Formula & Functional & Remark & Result \\
\hline
Pt in contact with InAs (110) & r²SCAN with HSE06 band edges & this method failed a lab check: a barrier's change between two contacts on one III–V crystal; this method failed a lab check: a barrier's change between two nitrides or other such compounds on Si or Ge & electron barrier -0.344 eV; hole barrier 0.593 eV \\
GaP (110) on top of Ge$_{2}$Sb$_{2}$Te$_{5}$ (0001) & r²SCAN+rVV10 with HSE06 band edges & - & valence offset (film less substrate) -0.700 eV; conduction offset (film less substrate) 1.18 eV \\
Mo$_{5}$Si$_{3}$ (110) deposited on BaF$_{2}$ (110) & r²SCAN+rVV10 with HSE06 band edges & this method failed a lab check: a barrier's change between two metals on one substrate & electron barrier 2.84 eV; hole barrier 6.00 eV \\
GdSb (100)/Cu (111) stack, lattice match 2 & r²SCAN+rVV10 & - & work of separation 1.90 J/m²; shortest distance across 2.61 Å; contact potential -0.806 eV \\
Ge/ZnSSe (Se fraction 0.625) interface grown on GaAs(110) & HSE06 + spin-orbit coupling & - & hole barrier from the first layer into the second 1.69 eV; calculated first layer's gap 0.711 eV; calculated second layer's gap 2.41 eV \\
Tb (0001)/NbSi$_{2}$ (0001) stack & r²SCAN+rVV10 & - & work of separation 3.33 J/m²; shortest distance across 2.68 Å; contact potential -0.726 eV \\
SrGd$_{2}$O$_{4}$ (001) on top of CaF$_{2}$ (111) & r²SCAN+rVV10 with HSE06 band edges & 4f levels left out & valence offset (film less substrate) 2.98 eV; conduction offset (film less substrate) -1.43 eV \\
Pm-3m Pd3Sn(100) on Fm-3m KF(100) & r²SCAN+rVV10 with HSE06 band edges & this method failed a lab check: a barrier's change between two metals on one substrate & electron barrier 3.55 eV; hole barrier 4.85 eV \\
Sr$_{2}$ZnN$_{2}$ (001)/Sb$_{2}$Se$_{3}$ (100) stack & r²SCAN+rVV10 & - & work of separation 0.540 J/m²; shortest distance across 3.21 Å; interface dipole -2.19 eV \\
hexagonal BN (0001)/Ge$_{2}$Sb$_{2}$Te$_{5}$ (0001) stack & r²SCAN+rVV10 & - & work of separation 0.291 J/m²; shortest distance across 3.66 Å; interface dipole -0.235 eV \\
MoSeTe/HfS$_{2}$ heterobilayer & HSE06 with r²SCAN's spin-orbit shift & unreliable, as it has next to no gap & calculated lower sheet's gap 2.01 eV; calculated upper sheet's gap 1.59 eV \\
R-3m Bi(0001) on R3m InSe(0001) & r²SCAN+rVV10 & this method failed a lab check: work of separation & work of separation 0.254 J/m² \\
Pd (111)/Cu$_{2}$SiS$_{3}$ (010) stack, lattice match 2 & r²SCAN+rVV10 & - & shortest distance across 2.25 Å; interface dipole 0.290 eV \\
W$_{2}$C (101)/Ti (10$\bar{1}$0) stack & r²SCAN+rVV10 & - & work of separation 5.69 J/m²; shortest distance across 1.98 Å; contact potential 0.315 eV \\
CoPb/a-Al$_{2}$O$_{3}$ interface & r2SCAN meta-GGA & a learned potential made the glass & work function of the parted electrode 3.93 eV; unrelaxed work of separation 0.182 J/m² \\
Fm-3m Ba2MgWO6(111) on R-3m Ba3As2O8(0001) & r²SCAN+rVV10 & - & work of separation 1.61 J/m²; shortest distance across 2.26 Å; interface dipole 0.690 eV \\
NiWO$_{4}$ (120)/trigonal SiO$_{2}$ (10$\bar{1}$0) stack & r²SCAN+rVV10 & - & shortest distance across 1.65 Å \\
hexagonal CdS (10$\bar{1}$0) on top of CsHgF$_{3}$ (100) & r²SCAN+rVV10 with HSE06 band edges & - & valence offset (film less substrate) 0.978 eV; conduction offset (film less substrate) 0.838 eV \\
Al (111)/TbPO$_{4}$ (110) stack & r²SCAN+rVV10 & this method failed a lab check: work of separation & work of separation 0.558 J/m² \\
Tl on CdS(10-10) & r²SCAN with HSE06 band edges & this method failed a lab check: a barrier's change between two contacts on one III–V crystal; this method failed a lab check: a barrier's change between two nitrides or other such compounds on Si or Ge & electron barrier 0.601 eV; hole barrier 1.56 eV \\
GaAsSb (Sb fraction 0.25)/AlAsSb (Sb fraction 0.4375) interface grown on In$_{0.8125}$Ga$_{0.1875}$P(001) & HSE06 + spin-orbit coupling & - & electron barrier from the first layer into the second 0.371 eV; hole barrier from the first layer into the second 0.303 eV; calculated first layer's gap 0.789 eV; calculated second layer's gap 1.46 eV \\
ZnF$_{2}$ (110) on top of CdGeAs$_{2}$ (101) & r²SCAN+rVV10 with HSE06 band edges & - & valence offset (film less substrate) -4.93 eV; conduction offset (film less substrate) 0.768 eV \\
BiOCl on MoSeTe & HSE06 with r²SCAN's spin-orbit shift & - & calculated lower sheet's gap 1.59 eV; calculated upper sheet's gap 3.51 eV \\
V$_{3}$B$_{2}$ (100)/CuBSe$_{2}$ (110) stack & r²SCAN+rVV10 & this method failed a lab check: work of separation & work of separation 3.48 J/m² \\
TiS$_{2}$ (0001) on top of RbBr (100) & r²SCAN+rVV10 with HSE06 band edges & - & valence offset (film less substrate) 0.712 eV; conduction offset (film less substrate) -4.03 eV \\
InAlAs (In fraction 0.5625)/In$_{0.5}$Al$_{0.3125}$Ga$_{0.1875}$As interface grown on InP(001) & HSE06 + spin-orbit coupling & - & electron barrier from the first layer into the second -0.126 eV; hole barrier from the first layer into the second -0.0528 eV; calculated first layer's gap 1.29 eV; calculated second layer's gap 1.11 eV \\
CaNb$_{2}$O$_{4}$ (100) on top of NaBr (100) & r²SCAN+rVV10 with HSE06 band edges & - & valence offset (film less substrate) 4.01 eV; conduction offset (film less substrate) 0.764 eV \\
P63/mmc TaS2(0001) on Cmcm BaPdS2(010) & r²SCAN+rVV10 with HSE06 band edges & this method failed a lab check: a barrier's change between two metals on one substrate & electron barrier 0.598 eV; hole barrier 0.604 eV \\
hexagonal C (0001)/SiSe$_{2}$ (110) stack & r²SCAN+rVV10 & - & shortest distance across 3.39 Å; interface dipole -0.0937 eV \\
cubic HfO$_{2}$ (110)/CdAs$_{2}$O$_{6}$ (10$\bar{1}$0) stack & r²SCAN+rVV10 & - & work of separation 1.22 J/m²; shortest distance across 1.70 Å; interface dipole -2.58 eV \\
Pb$_{2}$O$_{3}$ (10$\bar{1}$) on top of TiNiSn (110) & r²SCAN+rVV10 with HSE06 band edges & - & valence offset (film less substrate) -1.43 eV; conduction offset (film less substrate) -0.0416 eV \\
BaF$_{2}$ (111) on top of La$_{3}$TaO$_{7}$ (110), lattice match 2 & r²SCAN+rVV10 with HSE06 band edges & - & valence offset (film less substrate) -3.61 eV; conduction offset (film less substrate) 0.301 eV \\